With r²SCAN, we obtain for a Zn atom (bonded to 4 O; to 5 O without the defect; 3.99 Å from the defect) at an O vacancy (charge 0; the missing O was bonded to 2 In, 1 Ga and 1 Zn; nearest metals Zn at 1.4 Å, In at 2.3 Å, In at 2.4 Å, Ga at 2.4 Å and Zn at 3.5 Å) in amorphous In-Ga-Zn oxide (In:Ga:Zn = 2:1:1) (remark: not checked against measurements; a learned potential made the glass; it may ionize in a larger cell; with the core hole its sign may differ) an initial-state Zn 1s core-level binding energy shift relative to the Zn average in the defect-free film of 0.29 eV and a Zn 1s binding energy shift in the initial-state approximation, relative to the same atom without the defect of 0.31 eV. With r²SCAN, we obtain for a Zn atom (bonded to 4 O; 3.01 Å from the defect) at interstitial H (charge -1; as H on metal; nearest metals Zn at 1.6 Å, Ga at 1.9 Å, Zn at 2.7 Å, Zn at 3.0 Å and Zn at 3.6 Å) in a-InGaZnO4 (remark: not checked against measurements; a learned potential made the glass; usually not the lowest form at this charge; without the cell's charged background, about 0.2 eV higher per unit of positive charge; with the core hole its sign may differ) an initial-state Zn 1s core-level binding energy shift relative to the Zn average in the defect-free film of -0.43 eV and a Zn 1s binding energy shift in the initial-state approximation, relative to the same atom without the defect of -0.07 eV. Calculations on a Zn atom (bonded to 4 O; 3.08 Å from the defect) at an O vacancy (charge +2; the missing O was bonded to 2 Ga and 1 Zn; nearest metals Ga at 2.1 Å, Zn at 2.4 Å, Zn at 3.1 Å, Ga at 3.2 Å and Zn at 3.5 Å) in amorphous phase of In-Ga-Zn-O with 1:1:2 cation stoichiometry with r²SCAN (remark: not checked against measurements; a learned potential made the glass; without the cell's charged background, about 0.2 eV higher per unit of positive charge; with the core hole its sign may differ) yield an initial-state Zn 1s core-level binding energy shift relative to the Zn average in the defect-free film of 0.03 eV and a Zn 1s binding energy shift in the initial-state approximation, relative to the same atom without the defect of 0.07 eV. With r²SCAN, we obtain for a Zn atom (bonded to 5 O; 2.70 Å from the defect) at interstitial H (charge -1; as a hydroxyl; nearest metals Zn at 2.4 Å, Zn at 2.5 Å, Zn at 2.6 Å, Zn at 2.6 Å and Zn at 2.7 Å) in a-In-Zn-O (cation ratio In:Zn = 1:3) (remark: not checked against measurements; a learned potential made the glass; it may ionize in a larger cell; metals trap two of the electrons, and in HSE06 such forms are almost never as stable as charge +1; without the cell's charged background, about 0.2 eV higher per unit of positive charge; with the core hole its sign may differ) an initial-state Zn 1s core-level binding energy shift relative to the Zn average in the defect-free film of 0.25 eV and a Zn 1s binding energy shift in the initial-state approximation, relative to the same atom without the defect of 0.05 eV.